Simulation summary

## gamma-Ba4Ta2O9 [P63/m], iridium replacing tantalum (Ir(Ta)), sublattice concentration 1/4
PBEsol results
calculated largest energy gap near the Fermi level: 2.311 eV
calculated ε(lowest unoccupied) − ε(highest occupied): 0.091 eV